First-principles data

formula	space group	system	functional	remark	result
WC	P-6m2	Sb migration by the interstitial mechanism	optB86b-vdW on r²SCAN geometries	not checked against measurements	in-plane migration barrier, (001) plane 4.35 eV; upper bound on the migration barrier for three-dimensional diffusion 6.04 eV; solution energy at the highest saddle point, relative to bulk Sb 17.11 eV
ZrN	Fm-3m	vacancy-mediated migration of Ir, substitutional on the Zr site, paired with V_Zr	optB86b-vdW on r²SCAN geometries	not checked against measurements; activation energies built on it missed their lab check	3D migration barrier 2.62 eV; E_saddle,max (solute hops) − E_min (solute–vacancy pair) 2.62 eV
diffusion of the pair of substitutional Cu and a vacancy on Si sites in bulk fluorite CoSi2	-	-	r2SCAN	not checked against measurements	barrier to migration 1.80 eV
NiSi2	Fm-3m	migration of the Ru interstitial	r2SCAN	not checked against measurements	3D migration barrier 3.97 eV; solution energy at the highest saddle point, relative to bulk Ru 4.16 eV
Ti2CN	I41/amd	migration of the Sn interstitial, ordered alloy	r2SCAN	not checked against measurements	in-plane migration barrier, (001) plane 2.61 eV; 3D migration barrier 2.82 eV; solution energy at the highest saddle point, relative to bulk Sn 15.39 eV
diffusion of the interstitial H along the coincidence interface of C54 TiSi2(001) with Ti-terminated TiN(111)	-	7 surface cells matched to 19, twisted by 4.2°, TiN under -3.1% and -3.6% strain, shortest axis taken as a and longest as c	RPBE	the same calculation in r2SCAN missed its lab check; an idealized interface; the host has moments that may be an artifact; not relaxed in its magnetic state; the interface was relaxed in a higher electronic state	migration barrier E_m, [110] direction 1.13 eV; in-plane diffusion barrier normal to [110] 1.13 eV; minimum migration barrier over directions, relative to the bulk value 0.75 eV; migration barrier in the easiest direction minus the bulk's, plus the segregation energy -0.26 eV
MoP	P-6m2	vacancy-mediated migration of La, substitutional on the Mo site, paired with V_Mo	optB86b-vdW on r²SCAN geometries	not checked against measurements; a structure wasn't relaxed in its final electronic state; a saddle isn't fully relaxed; an upper bound; activation energies built on it missed their lab check	in-plane migration barrier, (001) plane 3.97 eV; upper bound on the migration barrier for three-dimensional diffusion 5.50 eV; E_saddle,max (solute hops) − E_min (solute–vacancy pair) 1.23 eV
zinc blende GaAs	-	migration of the N interstitial, path: the lowest for long-range travel, charge -1	PBEsol	-	activation barrier for hopping 1.42 eV
MoSi2	I4/mmm	migration of the Nb interstitial	optB86b-vdW on r²SCAN geometries	not checked against measurements	in-plane migration barrier, (001) plane 1.59 eV; upper bound on the migration barrier for three-dimensional diffusion 3.26 eV; relative energy of the true interstitial configuration, referenced to the most stable configuration with the atom on a host site 0.41 eV; direct interstitial hopping barrier (no intermediate substitutional configuration) 1.18 eV
IrSi	Pnma	migration of the Sn interstitial, short axis b, intermediate axis a, long axis c	optB86b-vdW on r²SCAN geometries	not checked against measurements	activation energy for migration in the [010] direction 2.25 eV; 3D migration barrier 2.38 eV; solution energy at the highest saddle point, relative to bulk Sn 5.02 eV
ZrC	Fm-3m	Pt migration by the vacancy mechanism, on Zr's site, paired with a vacancy of Zr	optB86b-vdW on r²SCAN geometries	not checked against measurements; a lower path may be missing; activation energies built on it missed their lab check	3D migration barrier 5.64 eV; E_saddle,max (solute hops) − E_min (solute–vacancy pair) 4.00 eV
Al3Ni2	P-3m1	vacancy-mediated migration of Zn, substitutional on the Ni site, paired with V_Ni	PBEsol on r²SCAN geometries	not checked against measurements; an upper bound; activation energies built on it missed their lab check	in-plane migration barrier, (001) plane 2.84 eV; upper bound on the migration barrier for three-dimensional diffusion 2.88 eV; E_saddle,max (solute hops) − E_min (solute–vacancy pair) 1.51 eV
ZrB2	P6/mmm	vacancy-mediated migration of Sb, substitutional on the Zr site, paired with V_Zr	r2SCAN	not checked against measurements; an upper bound; activation energies built on it missed their lab check	in-plane migration barrier, (001) plane 4.83 eV; upper bound on the migration barrier for three-dimensional diffusion 8.55 eV; E_saddle,max (solute hops) − E_min (solute–vacancy pair) 0.73 eV
TiRu	Pm-3m	vacancy-mediated migration of Ca, substitutional on the Ti site, paired with V_Ti	RPBE on r²SCAN geometries	not checked against measurements; an upper bound; activation energies built on it missed their lab check	3D migration barrier 2.40 eV; E_saddle,max (solute hops) − E_min (solute–vacancy pair) 1.32 eV
AlMo3	Pm-3n	vacancy-mediated migration of In, substitutional on the Mo site, paired with V_Mo	PBEsol on r²SCAN geometries	not checked against measurements; an upper bound; activation energies built on it missed their lab check	activation energy for migration in the [010] direction 4.10 eV; upper bound on the migration barrier for three-dimensional diffusion 4.45 eV; E_saddle,max (solute hops) − E_min (solute–vacancy pair) 2.66 eV
zinc blende BN	-	migration of the Al interstitial, path: the lowest for long-range travel, charge +3	r2SCAN	not checked against measurements	activation barrier for hopping 2.63 eV; ΔV_m (> 0 if the migration barrier rises under compression) 1.4 Å^3; slope of migration energy vs. tensile biaxial strain in the (001) plane -56 meV/%; smallest signed change in migration barrier per unit tensile strain over all orientations, uniaxial stress along [110] -148 meV/%; highest change in migration barrier per unit tensile strain over all orientations, uniaxial stress along [110] 92 meV/%